Computed values

Compound & Symmetry & Case & Method & Remark & Result \\
\hline
hexagonal BiSeBr & P6₃mc, no. 186 & two-dimensional crystal, N = 4 layers & r²SCAN-L & doubtful & electron affinity χ 5.74 eV \\
rock-salt MgO & - & Ga_Mg, 6.25% Ga substitution & MS-PBEl & doubtful & total magnetic moment per cell 0.969 μB; maximum atom-resolved spin moment 0.387 μB \\
CoSn4 & P4/nbm & (101) surface, 8.3 Å film & SOGGA & doubtful: it includes the strain energy of another functional's geometry & E_surf 0.85 J m-2 \\
Pb3S2Te & C2/c & (010) surface, 13.0 Å film & BLYP & doubtful: it includes the strain energy of another functional's geometry & E_surf 0.04 J m-2 \\
monoclinic AgTl₂CrCl₆ & C2/m, no. 12 & neutral Crᵢ, calculated in a cell of 30 atoms & r2SCAN meta-GGA & - & maximum displacement of a host atom from its unrelaxed position 0.594 angstrom \\
tetragonal Ru₂Rh₉Pt & P4/mmm, no. 123 & - & vdW-DF2 & - & DOS within ~0.4 eV of EF 1.267 states/eV per atom \\
tetragonal BaCoRhGe₂ & I4̄m2, no. 119 & - & PET-OMat-S (machine-learned potential) & - & lowest optical phonon frequency at Γ (imaginary shown as negative) 89.12 1/cm \\
Al8As7Sb & Cm & neutral Al-on-As antisite (site 4 of 7), 32-atom cell & DSH & - & theoretical largest spacing between adjacent energy levels near the Fermi level 0.251 eV; theoretical occupied-unoccupied gap 0.000 eV; total magnetic moment per cell 2 μB; maximum atom-resolved spin moment 0.348 μB \\
Rh2O3(II)-type Fe2O3 & Pbcn & Se substituting for O (site 1 of 2), 1 in 24 & r²SCAN+rVV10 & - & maximum atom-resolved spin moment 4.057 μB \\
orthorhombic CaNi₅Al₇ & Imm2, no. 44 & neutral Ca_Al (next to 5 Al, 2 Ca and 5 Ni), 26-atom cell, μi = μi(pure element) & DFT (PBEsol) & - & defect formation energy 2.50 eV \\
D022 TaAl₃ & - & - & DFT (PBEsol) & - & DOS within ~0.4 eV of EF 0.184 states/eV per atom \\
tetragonal SrRhGe₂Si & I4mm, no. 107 & neutral Si_Ge, 25-atom cell, μi = μi(pure element) & r2SCAN meta-GGA & - & defect formation energy -0.02 eV \\